CO-precovered Rh(111) (9.9 CO per nm²) with adsorbed OOH, slab cell with a surface area of 1.01 nm² / rev-vdW-DF2 (remark: this method missed its lab check on clean surfaces; an adsorbed state may be short-lived; a bond is so stretched that an adsorbate may be little more than its pieces; includes a transfer of charge that depends on the cell, and is probably overstated) / adsorption energy relative to that on the clean surface (positive = destabilized): 0.41 eV
HCOO on acac-precovered Mo(110) (2.3 acac/nm²), 1.75 nm² cell, acac: acetylacetonate / rev-vdW-DF2 (remark: this method missed its lab check on clean surfaces; the layer has a lower arrangement that the search missed; the clean surface's cell may differ in width) / adsorption energy relative to that on the clean surface (positive = destabilized): 0.46 eV